Formula, System, Method, Remark, Binding energy per atom relative to isolated adatoms (positive = bound) [eV], "E_bind per atom, free-atom reference (positive = stable) [eV]"
"Sb_3/(2×1)-O/Mo(110) (θ_O = 0.5 ML, O at 3-fold hollow sites)", "lowest form found, including any reaction with the surface", RPBE, "the same calculation in r2SCAN+rVV10 missed its lab check; it reacts with the surface, and a lower structure may well be missing", 0.42, 2.96